Crystal  Space group  Case  Method  Remark  Result
(0001) alpha-Ge3N4 surface  -  -  band alignment in G0W0 (on r2SCAN's bands)  about 0.3 eV more on a face of like energy  G₀W₀ band-edge margin for HER at pH 7 0.16 eV; limiting driving force for water splitting at pH 7 on the most stable surface (G0W0) 0.16 eV
NaSc3In2Se6  Cmcm  -  DFT (r2SCAN)  -  computed min. direct gap 1.13 eV; computed band-gap energy (incl. SOC) 0.71 eV
LiNiAu6  Pmmm  -  DFT (r2SCAN)  the magnetic order is undecided  total magnetic moment per atom 0.03 Bohr magnetons per atom
Gd2Zr2O7 pyrochlore  -  -  a learned potential, on slabs that it relaxed and DFT didn't  -  weighted surface energy ⟨γ⟩ from the Wulff construction (slabs optimised with an ML potential, not with DFT) 1.44 J/m^2; relative area of the predominant {hkl} family on the equilibrium crystal shape (ECS), from MLIP-optimized slabs without DFT reoptimization 95 %; flatness of the Wulff construction from slabs optimized with a machine-learned interatomic potential and not with DFT 1; elongation of the Wulff construction from slabs optimized with a machine learning interatomic potential but not with DFT 1; Wulff particle sphericity Ψ (surface slabs relaxed by a machine-learning force field, not DFT) 0.94
ZnMoN2  P63mc  -  DFT (r2SCAN)  -  D_calc 7.51 g/cm^3; energy above the lowest-energy combination of other phases 16 meV atom⁻¹; cohesion energy 4.58 eV atom⁻¹
GaAsSe  Pbam  -  DFT (r2SCAN)  -  compression modulus 17 GPa
Na2ZnGeO4  Pna21  -  DFT (r2SCAN)  -  shear modulus of elasticity 25 GPa; Young's modulus 68 GPa
Pt2In2Al  P-3m1  -  DFT (r2SCAN)  -  shear modulus of elasticity 56 GPa; Young's modulus 150 GPa
CaTh4(AsO4)6  I-4m2  -  DD-RSH-CAM with spin-orbit coupling  -  computed band-gap energy 7.33 eV
Cs5Y6CuSe12  P321  -  r2SCAN+rVV10  -  compression modulus 30 GPa
YAuS2  R-3m  -  hybrid DFT (HSE06)  -  computed min. direct gap 3.52 eV; computed band-gap energy (incl. SOC) 2.59 eV
K2BaTe2  P212121  -  rev-vdW-DF2  -  total magnetic moment per atom 0.00 Bohr magnetons per atom
Hf2CuGaGe2  Immm  -  DFT (r2SCAN)  -  D_calc 10.57 g/cm^3; cohesion energy 5.00 eV atom⁻¹; electronic DOS g(E_F) 0.394 per eV per atom
WSiO5  P4/n  -  r2SCAN+U+rVV10  -  total magnetic moment per atom 0.00 Bohr magnetons per atom
U2SbN2  I4/mmm  neutral N vacancy  DFT (r2SCAN)  -  change in total cell magnetization due to one vacancy 2.96 μ_B
ordered CuIn0.5Al0.5Te2  I-4  H interstitial (H_i)  the study of a defect (r2SCAN, against HSE06's band edges)  -  defect formation enthalpy at mid-gap E_F under the growth conditions most favourable to the defect 1.78 eV
Li2Mg5N4  I-42m  -  derived from HSE06, and from the study of doping limits (r2SCAN, against HSE06's band edges)  -  width of the Fermi-level window between the doping limits 0.26 eV
Cu3PO4  Pmn21  -  r2SCAN+U+rVV10  -  mean atomic volume 10.9 A^3/atom
La2ThAlC  P4/mmm  -  DFT (PBEsol)  -  compression modulus 69 GPa
Rb6Cu3MnTa2Se4S8  Fddd  -  DFT (r2SCAN)  -  compression modulus 19 GPa
YTi3O6  P-1  -  DFT (r2SCAN)  -  total magnetic moment per atom 0.00 Bohr magnetons per atom
Ca2Pt(OH)2S2  C2/m  -  DFT (r2SCAN)  -  D_calc 3.92 g/cm^3; cohesion energy 4.63 eV atom⁻¹
Ca2ScSbN4  P2/c  -  r2SCAN+rVV10  -  computed band-gap energy 1.93 eV
(001) Rb2Ir2PtGe3 surface  P-42m  -  DFT (r2SCAN)  -  surface formation energy 0.06 J/m^2